Calculated properties

Compound & System & Method & Remark & Result \\
\hline
rearranged OH-terminated amorphous InGaZnO4 after adsorption of 3.4 HF/nm² & removal of one surface atom as ZnF2(g), 1.16 nm^2 surface supercell & HSE06//r2SCAN+rVV10 & not checked against measurements; a rebuilt layer, which a real surface needn't reach; an upper bound; one patch of a glass that a learned potential made & E_removal (easiest site found, any ligands from the surface) 3.46 eV \\
α-Al2O3(0001), hydroxylated, 15.3 bridging OH groups/nm² & reaction O-AlMeCl* + H2O → O-AlCl(OH)* + CH4 (co-reactant's ligand exchange; following O-H* + AlMe2Cl → O-AlMeCl* + CH4; the grafted Al is bonded to one O and two OH of the surface), periodic surface cell, 1.37 nm² & transition-state theory on RPBE//r2SCAN+rVV10 & r2SCAN+rVV10 missed its lab check on barriers & log10 of the reaction rate per free site in s⁻¹ from the gas at 1 Torr and 100 °C -5.2; log10 of the reaction rate per free site in s⁻¹ from the gas at 1 Torr and 200 °C -3.7; log10 of the reaction rate per free site in s⁻¹ from the gas at 1 Torr and 300 °C -2.8; log10 of the reaction rate per free site in s⁻¹ from the gas at 1 Torr and 400 °C -2.1; log10 of the rate coefficient in s⁻¹ for crossing the barrier out of the adsorbed state at 100 °C 2.8; log10 of the rate coefficient in s⁻¹ for crossing the barrier out of the adsorbed state at 200 °C 4.7 \\